DFT results

r2SCAN meta-GGA gives In6RbCs2 (P4/mmm, no. 123) a ρ_calc of 4.32 g cm⁻³, an energy relative to the most stable decomposition products of 50 meV/atom, a cohesive energy of 2.07 eV/atom and a DOS(E_F) of 0.27 per eV per atom.
r2SCAN meta-GGA gives PtCr6 (C2/m, no. 12) a ρ_calc of 8.09 g cm⁻³, an energy relative to the most stable decomposition products of 304 meV/atom, a cohesive energy of 3.63 eV/atom and a DOS(E_F) of 0.51 per eV per atom.
r2SCAN meta-GGA predicts that Sr4O3 (Pmmm) has a ρ_calc of 4.31 g cm⁻³, an energy relative to the most stable decomposition products of 39 meV/atom, a cohesive energy of 4.75 eV/atom and a DOS(E_F) of 0.18 per eV per atom.
r2SCAN meta-GGA gives fluorite ThO2 a ρ_calc of 9.98 g cm⁻³ and a cohesive energy of 8.07 eV/atom. Measurements on it find a density of 10 g/cm³ (face-centred cubic) and a cohesive energy of 7.95 eV per atom (cubic, atomization enthalpy at 298 K, thermochemical cycle).
r²SCAN+rVV10 gives SnIn2O5 (Pnma, no. 62) a ρ_calc of 7.13 g cm⁻³, an energy relative to the most stable decomposition products of 74 meV/atom and a cohesive energy of 4.73 eV/atom.
r²SCAN+rVV10 gives AlCu3As2 (I-42d, no. 122) a ρ_calc of 6.42 g cm⁻³, an energy relative to the most stable decomposition products of 168 meV/atom and a cohesive energy of 3.74 eV/atom.
r2SCAN meta-GGA predicts that WNbSrTe5 (P21/m, no. 11) has a ρ_calc of 6.79 g cm⁻³, an energy relative to the most stable decomposition products of 84 meV/atom, a cohesive energy of 4.12 eV/atom and a DOS(E_F) of 0.12 per eV per atom.
r²SCAN+rVV10 predicts that MgSiO5Te (R-3, no. 148) has a ρ_calc of 3.82 g cm⁻³, an energy relative to the most stable decomposition products of 43 meV/atom and a cohesive energy of 5.26 eV/atom.
r²SCAN+rVV10 predicts that MoSnAu2S6 (P1, no. 1) has a ρ_calc of 5.87 g cm⁻³, an energy relative to the most stable decomposition products of 46 meV/atom and a cohesive energy of 4.00 eV/atom.
r2SCAN meta-GGA predicts that ScNi2Al2Si (P-62m) has a ρ_calc of 4.78 g cm⁻³, an energy relative to the most stable decomposition products of 88 meV/atom, a cohesive energy of 4.86 eV/atom and a DOS(E_F) of 0.42 per eV per atom.
r²SCAN+rVV10 gives GaCdAsO (Pca21, no. 29) a ρ_calc of 6.25 g cm⁻³, an energy relative to the most stable decomposition products of 102 meV/atom, a cohesive energy of 3.50 eV/atom and a DOS(E_F) of 0.15 per eV per atom.
r2SCAN meta-GGA gives Mo3GaO6 (R-3, no. 148) a ρ_calc of 6.11 g cm⁻³, an energy relative to the most stable decomposition products of 73 meV/atom and a cohesive energy of 5.56 eV/atom.
r2SCAN meta-GGA gives BaGeO3 (P63/mmc, no. 194) a ρ_calc of 6.08 g cm⁻³ and a cohesive energy of 5.28 eV/atom. In experiments on BaGeO3 (hexagonal), the density is 4.73 g/cm³.
r²SCAN+rVV10 predicts that Sn2GeO6 (Pbcn, no. 60) has a ρ_calc of 6.92 g cm⁻³, an energy relative to the most stable decomposition products of 29 meV/atom and a cohesive energy of 5.03 eV/atom.
r²SCAN+rVV10 gives GeSe (R-3m, no. 166) a ρ_calc of 5.30 g cm⁻³, an energy relative to the most stable decomposition products of -15 meV/atom and a cohesive energy of 3.62 eV/atom. As measured, GeSe (Pnma) has a cohesive energy of 642 kJ/mol (heats of formation). As measured, GeSe (orthorhombic, Pnma) has a density of 5.6 g/cm³ (298 K).
r²SCAN+rVV10 gives In3P2 (Cmc21) a ρ_calc of 5.14 g cm⁻³, an energy relative to the most stable decomposition products of 47 meV/atom, a cohesive energy of 3.24 eV/atom and a DOS(E_F) of 0.09 per eV per atom.
r2SCAN meta-GGA gives Nb2V3Ge (R-3m) a ρ_calc of 7.59 g cm⁻³, a cohesive energy of 5.40 eV/atom and a DOS(E_F) of 0.92 per eV per atom.
r²SCAN+rVV10 predicts that PaSb (R-3m, no. 166) has a ρ_calc of 9.88 g cm⁻³, an energy relative to the most stable decomposition products of 42 meV/atom, a cohesive energy of 5.41 eV/atom and a DOS(E_F) of 0.26 per eV per atom.
r2SCAN meta-GGA predicts that NiCs3O2 (P42/mnm, no. 136) has a ρ_calc of 4.88 g cm⁻³, an energy relative to the most stable decomposition products of -8 meV/atom and a cohesive energy of 3.18 eV/atom.
DFT (PBEsol) gives Pt2PdGa (I4/mmm) a ρ_calc of 16.06 g cm⁻³, an energy relative to the most stable decomposition products of 75 meV/atom and a DOS(E_F) of 0.72 per eV per atom.
r²SCAN+rVV10 predicts that Sc2SbTe5 (P2/m, no. 10) has a ρ_calc of 5.47 g cm⁻³, an energy relative to the most stable decomposition products of 78 meV/atom and a cohesive energy of 3.83 eV/atom.
r2SCAN meta-GGA gives RuCu2O5 (Immm, no. 71) a ρ_calc of 5.66 g cm⁻³, an energy relative to the most stable decomposition products of 152 meV/atom, a cohesive energy of 4.24 eV/atom and a DOS(E_F) of 0.59 per eV per atom.
r2SCAN meta-GGA gives NiSi2 (Fm-3m, no. 225) a ρ_calc of 4.89 g cm⁻³, an energy relative to the most stable decomposition products of -30 meV/atom, a cohesive energy of 5.01 eV/atom and a DOS(E_F) of 0.27 per eV per atom. Experimentally, it has a density of 4.84 g/cm³ (C1 (CaF2 type)).
r2SCAN meta-GGA gives Ta2Hf2MgC2 (I4/mmm, no. 139) a ρ_calc of 11.66 g cm⁻³, an energy relative to the most stable decomposition products of 43 meV/atom and a DOS(E_F) of 0.49 per eV per atom.
r2SCAN meta-GGA gives Ti2O3 (Immm, no. 71) a ρ_calc of 4.55 g cm⁻³, an energy relative to the most stable decomposition products of -18 meV/atom, a cohesive energy of 6.73 eV/atom and a DOS(E_F) of 0.49 per eV per atom. As measured, Ti2O3 (R-3c) has a cohesive energy of 6.641 eV per atom (heats of formation). As measured, Ti2O3 (hexagonal, R-3c) has a density of 4.6 g/cm³ (theoretical density).
r2SCAN meta-GGA gives CaSiO2 (Imma, no. 74) a ρ_calc of 3.05 g cm⁻³, an energy relative to the most stable decomposition products of 370 meV/atom and a cohesive energy of 5.65 eV/atom.
r2SCAN meta-GGA gives Zn3CuNi8Co4 (Pm-3m, no. 221) a ρ_calc of 8.92 g cm⁻³, an energy relative to the most stable decomposition products of 90 meV/atom, a cohesive energy of 4.04 eV/atom and a DOS(E_F) of 0.85 per eV per atom.
r²SCAN+U+rVV10 gives Fe3Si4O12 (P-1) a ρ_calc of 3.48 g cm⁻³.
r2SCAN meta-GGA gives Mn2Re2C (P-3m1, no. 164) a ρ_calc of 13.70 g cm⁻³, a cohesive energy of 5.80 eV/atom and a DOS(E_F) of 0.573 per eV per atom.
r2SCAN meta-GGA predicts that ordered TaMo2Ga0.75Al0.25B4 (Pmmm, no. 47) has a ρ_calc of 9.55 g cm⁻³, an energy relative to the most stable decomposition products of 45 meV/atom, a cohesive energy of 6.39 eV/atom and a DOS(E_F) of 0.26 per eV per atom.
r2SCAN meta-GGA gives ScLa3Ge3 (C2/c, no. 15) a ρ_calc of 5.83 g cm⁻³, an energy relative to the most stable decomposition products of 61 meV/atom, a cohesive energy of 4.83 eV/atom and a DOS(E_F) of 0.08 per eV per atom.
r²SCAN+rVV10 predicts that BiNbO4 (P2/c) has a ρ_calc of 7.75 g cm⁻³ and a cohesive energy of 5.80 eV/atom. Measurements on BiNbO4 (phase not stated) find a density of 7.297 g/cm³ (from XRD lattice parameters).